DFT (r2SCAN) run on (11-20)-oriented Ni2AuSn2 surface [P3m1], 8.5 Å slab finished: vacuum work function = 4.7 eV
DFT (r2SCAN) run on LaIrGe2, (001)-oriented slab, ~9 Å thick, outermost Ir replaced by Pt finished: vacuum work function = 4.0 eV
DFT (LDA) run on tetragonal CeC2 [I4/mmm], (110) surface, 15.7 Å film finished: vacuum work function = 3.0 eV; vs experiment: CeC2 (I4/mmm): work function 2.49 eV
r2SCAN+D3(BJ)-ATM run on Hf2ZrTaS8 [C2/m], sheet, 1 layer finished: vacuum work function = 5.3 eV
DFT-PBEsol run on V5Ge [Cmmm], (100) surface, 10.3 Å film finished: vacuum work function = 4.9 eV
WC run on (110)-oriented Au2AgZn surface [P4/mmm], 8.3 Å slab finished: vacuum work function = 4.6 eV
HISS run on (110)-oriented ScHfZn2 surface [Fm-3m], 6.9 Å slab finished: vacuum work function = 4.3 eV
hybrid DFT (HSE06) run on (0001)-oriented IrPt3Sb8 surface [R-3], 11.2 Å slab finished: vacuum work function = 4.6 eV